Calculated properties

rhombohedral potassium titanium sulfide (KTiS$_{2}$) [R3m], (11-20) surface, 5.3 Å film by r²SCAN+D3(BJ) -> work function Φ 3.03 eV